crystal; symmetry; system; theory; remark; total magnetic moment per atom [μB/atom]
rhombohedral Fe₄CoAl₂(0001) slab; R3̄m; 5.8 Å film; HISS; -; 1.85
ilmenite FeTiO3; R-3; -; PBEsol; -; 0.80
tetragonal CoPtCu₂; P4mm; -; r²SCAN; -; 0.52
trigonal HfZr₂Co₃; P3̄m1; -; r²SCAN; doubtful; 0.48